DFT results

With transition-state theory on rev-vdW-DF2//r²SCAN+rVV10, we obtain for the reaction [CHO2]* + Ru(tmm)(CO)3 → [CHO2]Ru(tmm)(CO)2* + CO (Ru(tmm)(CO)3 = tricarbonyl(trimethylenemethane)ruthenium) at a full inhibitor layer of HCOOH (bound by HCOOH + NH2* → CHO2* + NH3; 4.3 per nm²), less one molecule per cell, on amorphous Si₃N₄ with 4.3 NH₂ and 4.3 NH per 100 Å² of surface (1.16 nm² cell, gas at 10 Pa) (remark: not checked against measurements; its edge-sharing tetrahedra may be unusually reactive; one patch of a glass that a learned potential made; the slab has a lower form; with estimated vibrations) an Arrhenius activation energy of the reaction from the adsorbed state at 250 °C of 1.59 eV, a log k (base 10, k in s⁻¹) for the surface reaction from the adsorbed state at 250 °C of -1.9, a log10 of the backward rate constant (s⁻¹) at 250 °C of 7.7 and a log10 of the probability of reaction per gas-surface collision at 250 °C of -15.4.

With r²SCAN+rVV10, we obtain for CHF₃ adsorption complex on hydroxylated m-HfO₂(-111) (2.3 terminal OH/nm², 2.3 bridging OH/nm², 2.3 H₂O/nm²) (coverage 0.76 per nm², intact) (remark: not checked against measurements) an E_ads (negative for stable adsorption) of -0.60 eV.

With transition-state theory on HSE06-D3(BJ)//r²SCAN+rVV10, we obtain for the reaction H2(g) + Cl* → H* + HCl(g) (exchange with a surface group; the two bonds swap partners) at a surface Ge atom on Ge(111)-Cl surface (1.25 nm² cell) (remark: not checked against measurements) a log10 r (r in s⁻¹ per free site), from the gas phase at 1 Torr and 300 °C of -14.0, a log10 r (r in s⁻¹ per free site), from the gas phase at 1 Torr and 400 °C of -11.3 and a log10 r (r in s⁻¹ per free site), from the gas phase at 1 Torr and 500 °C of -9.3.

Calculations on α-PbO2-type TiO2 with 6 Sn for Ti in 8 formula units (one quasi-random cell, stress-free) with LDA (remark: the same calculation in r2SCAN+rVV10 missed its lab check; these methods wrongly put other TiO2 phases below rutile; the α-PbO2-type cell's phonons weren't tested) yield a ΔE_tot w.r.t. the rutile-type phase of -19.7 meV per formula unit.

Calculations on W at a Σ = 11 (332)[1-10] symmetric tilt GB in body-centred cubic Mo (one solute atom per 0.93 nm²) with r2SCAN (remark: only its sign was checked against measurements) yield a change in ideal work of separation per segregant atom, Rice-Wang thermodynamic model, segregant at its most favourable site on either fracture surface (negative if embrittling) of 0.00 eV and a ΔW_sep per unit area with the solute on its preferred fracture surface, at the most stable site of 0.00 J m⁻².

With RPBE//rev-vdW-DF2, we obtain for W(OH)F₄* → WOF₄* + H* on W(110) (remark: this method puts whole depositions too far uphill) a reaction energy relative to isolated adsorbed species, without coadsorbate interactions of -0.85 eV.

Calculations on a freestanding (101)-oriented ZrO₂ thin film 8 cation layers thick, cut from the ferroelectric orthorhombic Pca2_1 phase (polar axis c, 1×2 cell, with 1 × (OH⁻ added on the positive face and H⁺ added on the negative face) per 74 Å² cell) with r²SCAN+rVV10 (remark: not checked against measurements; includes the effect of the field from its faces' net charge) yield an excess stress per surface in the direction of the 5.06 Å cell edge (positive values tensile) of -1.18 N/m, an excess in-plane normal force per unit width per face perpendicular to the 5.06 Å cell edge (positive in tension) of 3.14 N/m and a per-face excess shear stress magnitude along the 5.06 Å cell vector of 0.58 N/m.

With rev-vdW-DF2, we obtain for a layer of Cl adatoms on the Mo/N-terminated β-Mo₂N(001) surface (1.08 nm² cell) (remark: not checked against measurements; a forced packing, past saturation) a mean energy of formation per adsorbate from Cl₂(g) at 12.0 per nm² of -1.83 eV.

Calculations on interstitial Co in amorphous GeSe₂ (Fermi level at mid-gap) with HSE06 on r²SCAN geometries (remark: not checked against measurements; a learned potential made the glass; the guest binds to a flaw of the glass in some cells; this method may prefer other sites) yield an equilibrium charge state of 0.00 e.

Calculations on a 2-atom Ti cluster on monolayer h-BN (unreacted with the surface) with HSE06+D3(BJ)//r²SCAN+rVV10 (remark: the same calculation in r2SCAN+rVV10 missed its lab check) yield an energy of the heaped or upright form less the flat-lying form of 0.24 eV.

Calculations on gaseous Ru(PF3)2 (name: bis(trifluorophosphine)ruthenium) with B2GP-PLYP-D3(BJ)//ωB97X-D3(BJ) (remark: a ground state's spin is unsure) yield an E(singlet) − E(triplet) of -0.31 eV.

With HSE06-D3//r²SCAN+rVV10, we obtain for atomic H adsorbed on Si0.5Ge0.5(100)-(2×1), with one Cl on each dimer atom (coverage 0.82 per nm²) (remark: not checked against measurements; one random arrangement of the alloy; a bond of the surface opens) an E_ads (negative for stable adsorption) of -1.44 eV and an energy of adsorption from half an isolated H₂ molecule of 0.83 eV.

Calculations on an O atom (in C4H11HfO3; bonded to C and Hf; one of 2 alike) of the adsorbed product of the step O-Hf(OEt)3* + H2O → O-Hf(OH)(OEt)2* + EtOH (earlier: Hf(OEt)4 monomer binds at O-H and loses OEt as EtOH) on (101) surface of α-cristobalite SiO₂ with a single-silanol density of 4.9 nm⁻² (coverage 0.61 per nm²) with PBEsol ΔSCF on r²SCAN+rVV10 geometries (remark: not checked against measurements; the product may have lower forms) yield a core-level O 1s binding-energy shift (relative to O bonded to C and Hf in gaseous Hf(OEt)4) of 0.46 eV.

With HISS, we obtain for an O vacancy close to the interface between Al₂O₃ and the cation-terminated (001) surface of In₀.₅Ga₀.₅As (5.8 Å into the amorphous Al2O3 from interface 2, the lower cation-terminated (001) face of In0.5Ga0.5As against Al2O3, at a site bonded to 3 Al, Fermi level at the VBM of In0.5Ga0.5As, against O2 molecules) (remark: one site in one model; not converged with the cell's size; not checked against measurements) a ΔEf, charge state +1 of 5.94 eV.

Calculations on S_Ir at the (111) CTB in iridium (Ir) (Fm-3m) with PBEsol on r²SCAN geometries (remark: not checked against measurements; a lower structure may be missing) yield a ΔE_seg (site adjacent to the fault plane, nearest position, negative = segregation favored) of -0.190 eV.

With ωB97M-V//ωB97X-D3(BJ), we obtain for the reactant complex of the gas-phase ligand exchange Cu(Me-amd) + Si2H6 → CuH + CH3NC(CH3)N(CH3)SiH2SiH3 (singlet; Me-amd: N,N'-dimethylacetamidinate) (remark: not checked against measurements) an enthalpy relative to the separated reactants at 298 K of -100.0 kJ mol⁻¹.

Calculations on a Zn atom (bonded to 3 O; to 4 O without the defect; 2.34 Å from the defect) at an O vacancy holding one H (charge +1; as H on metal; the missing O was bonded to 1 In, 1 Ga and 1 Zn; nearest metals Ga at 1.5 Å, Zn at 2.4 Å, In at 3.3 Å, Zn at 3.4 Å and Zn at 3.4 Å) in amorphous InGaZnO4 of low density (5.24 g/cm³) with LAK on r²SCAN geometries (remark: such values missed their lab check; a learned potential made the glass) yield an electric quadrupole interaction constant C_Q(⁶⁷Zn) of 51.5 MHz.

With r²SCAN+rVV10 on rescaled rev-vdW-DF2 geometries, we obtain for Ag in place of one Cu atom 3.5 Å below the Al-terminated θ-CuAl2(001) surface (remark: the same calculation in rev-vdW-DF2 missed its lab check on pure metals) a substitution energy of Ag for Cu relative to bulk Ag and bulk Cu of 0.97 eV.

With RPBE//rev-vdW-DF2, we obtain for the reaction HCl* → Cl* + H* on Co(0001) (remark: not checked against measurements) a reaction energy relative to isolated adsorbed species, without coadsorbate interactions of -1.57 eV.

Calculations on an O atom (bonded to 2 In and 2 Zn at 1.97 to 2.18 Å) (the higher in coupling of 2 such) in amorphous In-Zn mixed oxide with a molar In-to-Zn ratio of 1:3 (defect-free, quenched sample 3) with LAK on r²SCAN geometries (remark: such values missed their lab check; a learned potential made the glass) yield a C_Q(¹⁷O) of 3.02 MHz.

Calculations on interstitial C next to interstitial C in 4H-SiC (P63mc) (4H polytype, charge +2, Cs symmetry, local vibrational mode: the highest of 4, shared by the defect's C and C) with r2SCAN yield a proportion of the vibrational mode's kinetic energy carried by one atom of the defect's carbon pair of 0.61, a fractional contribution to the mode's kinetic energy from the defect's other carbon atom of 0.28, a proportion of the vibrational mode's kinetic energy localised on one carbon atom 1.36 Å from the defect's carbon of 0.09 and a vibration angle from the c-axis for one of the two defect C atoms of 36 deg.

With detailed balance with unit sticking on r²SCAN+rVV10//rev-vdW-DF2, we obtain for ZrCl4 adsorbed on Si-terminated ZrSi2(021) (axes c < a < b) (remark: the same calculation in rev-vdW-DF2 missed its lab check on binding energies) a log10 of the thermal desorption rate constant k_des in s⁻¹ at 200 °C of 1.0, a log10 of the thermal desorption rate constant k_des in s⁻¹ at 300 °C of 3.8 and a log10 of the thermal desorption rate constant k_des in s⁻¹ at 400 °C of 5.8.

Calculations on vacancy-compensated Y-doped Pca2₁ ZrO₂, Y on 6.25% of cation sites and vacancies on 1.56% of O sites ((111) film at -2% biaxial strain, one quasi-random Zr30Y2O63 cell, single domain, axis 1 the long one and 3 along the polarization as counted from fluorite) with PBEsol (remark: not checked against measurements) yield a piezoelectric tensor element e33 of -1.90 C/m², a piezoelectric tensor element e31 of -0.65 C/m², a piezoelectric tensor element e32 of -1.85 C/m², a piezoelectric tensor element e15 of -0.07 C/m² and a piezoelectric tensor element e24 of 0.84 C/m².

Calculations on a pair of neutral Li and Co atoms in vacuum (lowest electronic state found, spin-unrestricted) with scalar-relativistic r²SCAN yield a twice the total spin projection (2S_z) at 0.7 Å of 0.00, a twice the total spin projection (2S_z) at 0.8 Å of 0.00, a twice the total spin projection (2S_z) at 0.9 Å of 0.00, a twice the total spin projection (2S_z) at 1 Å of 2, a twice the total spin projection (2S_z) at 1.1 Å of 2 and a twice the total spin projection (2S_z) at 1.2 Å of 2.

With RPBE//rev-vdW-DF2, we obtain for the reaction Ti(N(CH3)2)2(C2H5)Cl* → Ti(N(CH3)2)2(C2H4)Cl* + H* on Al-terminated Al3Ti(110) (remark: this method puts whole depositions too far uphill) a reaction energy relative to isolated adsorbed species, without coadsorbate interactions of 0.53 eV.

With harmonic transition-state theory on RPBE//rev-vdW-DF2, we obtain for splitting of chemisorbed CH₃CHCH into adsorbed CH₂CHCH and a hydrogen adatom on Si-terminated TaSi₂(10-12) a log10 of the forward rate constant in s⁻¹ at 200 °C of -3.8, a log10 of the forward rate constant in s⁻¹ at 300 °C of -1.0, a log10 of the forward rate constant in s⁻¹ at 400 °C of 1.0 and a log10 of the reverse rate coefficient in s⁻¹ per surface site at 300 °C, for unit coverages of the reacting species of 1.0.

With r²SCAN+rVV10, we obtain for an unsupported (110) nanosheet comprising 2 cationic layers of t-Hf₀.₅Zr₀.₅O₂ (P42/nmc) (indexed on a 3.6 × 3.6 × 5.2 Å cell, Hf and Zr in alternate planes, bare, held to its symmetry) (remark: the same calculation in HSE06 missed its lab check; keeps its phase only while its symmetry is held; the k-mesh can miss a band edge) an ionization energy (IE) from the bulk VBM to the mean vacuum level of the two faces of 8.74 eV.

Calculations on a Ga dangling bond (backed by two As and one O) with Mg in place of the Ga near the interface of Al2O3 on Ga-terminated GaAs(001) (0.7 Å into the GaAs from interface 1, the upper cation-terminated (001) face of GaAs against Al2O3) with HSE06 (remark: one site in one model; the defect moves or rebonds away from this site) yield a total spin magnetization in charge state 0 of 0.00 Bohr magnetons, a closest-neighbor bond length of the Mg atom, to O, charge state 0 of 1.953 Å and an intrinsic atomic orbital charge, Mg atom, q = 0 of 1.61 e.

With RPBE on rescaled rev-vdW-DF2 geometries, we obtain for Pt in place of one Si atom 3.0 Å below the Si-terminated NiSi2(111) surface (remark: the same calculation in rev-vdW-DF2 missed its lab check on pure metals) a substitution energy of Pt for Si relative to bulk Pt and bulk Si of -0.43 eV and a seg. energy (ref. like site at depth 4.6 Å, negative favors this site) of 0.22 eV.

Calculations on the unimolecular gas-phase decomposition of Mo(CO)₄(PF₃) to Mo(CO)₃(PF₃) + CO with B2GP-PLYP-D3(BJ)//ωB97X-D3(BJ) (remark: not checked against measurements) yield a D_0 of 1.73 eV.

With r²SCAN+rVV10, we obtain for single K atom on suspended single-layer 1T-HfSe₂ with one V_Se in the top face (where it lands from above, in a periodic sheet of 47 atoms) a highest occupied eigenvalue aligned to the electrostatic vacuum potential on the atom's side of -4.21 eV and an E_LUMO vs. vacuum level on the side with the atom of -4.13 eV.

With r²SCAN+rVV10, we obtain for polar orthorhombic (Pca21) HfO₂ with Ce on 12.5% of the cation sites ((111) film at -2% biaxial strain, one quasi-random Hf28Ce4O64 cell, single domain, axis 1 the long one and 3 along the polarization as counted from fluorite) (remark: not checked against measurements) an elastic constant C11 of 415 GPa, an elastic constant C22 of 412 GPa, an elastic constant C33 of 398 GPa, an elastic constant C23 of 150 GPa, an elastic constant C13 of 145 GPa and an elastic constant C12 of 176 GPa.